Simulation summary

TiSi in Pnma, No. 62, helium interstitial (He_i), most stable site, He next to 4 Ti and 2 Si by r2SCAN meta-GGA (remark: rough, from a coarse k-mesh) → trace of the relaxation volume tensor 6.2 Å³
α-Al2O3 in R-3c, No. 167, aluminum-site hafnium complexed with aluminum-site zinc (Hf_Al–Zn_Al), in its lowest form at each charge by HSE06 hybrid DFT (remark: not checked against measurements) → defect relaxation volume in charge state +1 at EF = E_VBM 15.0 Å³, relaxation volume for q = +1, EF at the CBM 23.2 Å³